Crystal, Space group, System, Method, Remark, Result
tetragonal Zn4SSeTe2, P-42m, -, PBEsol+D3(BJ), doubtful: it includes the strain energy of another functional's geometry, formation enthalpy -0.48 eV atom⁻¹
zincochromite (Cr2ZnO4), -, +2.4% equibiaxial strain in (001), LDA+U, not the ground state, magnetization M 0.86 μB/atom
orthorhombic CO2, Ima2, +2% equibiaxial strain in (010), HSE06@PBE, -, computed lowest direct band-gap energy E_dir 9.270 eV
MgB2H8, P42nm, +0.5% biaxial strain in the (100) plane, r²SCAN, -, effective mass of electrons 0.60 m_0
rhombohedral TaNbCSi, R3m, -, MACE-MPA-0 (machine-learned potential), -, bulk modulus 176 GPa
Zr2Se3S, -, "sheet, +3% biaxial strain in its plane", PBE, -, directionally averaged hole effective mass (harmonic mean) 0.199 m_0
hexagonal RuW, P-6m2, -, LDA, -, mean density of states in a window of roughly ±0.2 eV centred on E_F 0.776 states/eV per atom; Fermi-surface average of v_F 5.299 10⁵ m/s
cubic Al5AgS8, F-43m, at 9 gigapascals, HSE06, -, computed VBM–CBM gap 2.50 eV
InSc4N5, I4/m, -, HSE03, -, computed lowest direct band-gap energy E_dir 2.358 eV
orthorhombic MnCoAs2, Pmn2_1, at 4 gigapascals, PBE, -, lattice parameter a 3.401 Å; lattice constant b 5.347 Å; c 5.916 Å; density ρ 8.141 g/cm³; ⟨d_NN⟩ 2.326 Å; shortest Co nearest-neighbour distance 2.333 Å
trigonal Sn2Zr2S7Se, P3m1, -, r2SCAN+D3(BJ), -, computed lowest direct band-gap energy E_dir 1.395 eV
orthorhombic Fe3Mn, Pmm2, -0.8% equibiaxial strain in (010), PBE, -, average volume per atom 10.3 Å^3/atom